First-principles data

According to HISS, F on O's site in amorphous In-Ga oxide (In:Ga = 1:5) (at an O site originally bonded to Ga at 1.87 Å, Ga at 1.91 Å, Ga at 1.92 Å, Fermi level at the conduction band minimum, against ½F2 and ½O2) (remark: a learned potential made the glass; not checked against measurements; one site in one model; includes a lasting rearrangement of the glass) has an energy of formation for charge state +1 of -0.06 eV and an energy of formation for charge state -1 of 0.62 eV.

According to RPBE//rev-vdW-DF2, RhF$_2$* on Al/Rh-terminated RhAl(110) (remark: the same calculation in rev-vdW-DF2 missed its lab check) has an E$_{form}$ (ref. Rh(s), HF(g), H$_2$(g)) of 0.06 eV.

According to r2SCAN+rVV10//rev-vdW-DF2, CH$_2$/IrSi(011), Si-terminated, axes b < a < c (remark: the same calculation in rev-vdW-DF2 missed its lab check) has a formation energy referenced to gas-phase CH$_4$ and H$_2$ of 0.61 eV.

According to optB88-vdW//rev-vdW-DF2, Ti(HBr)(NH2)Br adsorbed on N/Ti-terminated TiN(100) (remark: the same calculation in rev-vdW-DF2 missed its lab check; some starts fell apart, so it may be short-lived) has a formation energy relative to Ti(s), HBr(g), NH$_3$(g) and H$_2$(g) of -3.63 eV.